DFT results

Calculations on an O vacancy near the interface of amorphous HfO2 on amorphous SiO2 (0.8 Å into the amorphous SiO2 from interface 1) with HISS (remark: one site in one model; a nearby site is lower; a lower state of another sort isn't counted; the same calculation in HSE06 missed its lab check) yield a +2/0 trap level above the valence band edge of amorphous HfO2 of 2.51 eV. With HISS, we obtain for V_O defect in the interface region of a-HfO2 on a-Al2O3 (layer: amorphous Al2O3, distance from interface 1: 1.9 Å, bonded atoms: 3 Al) (remark: one site in one model; not converged with the cell's size; a lower structure may be missing; the same calculation in HSE06 missed its lab check) a +2/0 trap level above the valence band edge of amorphous HfO2 of 4.54 eV.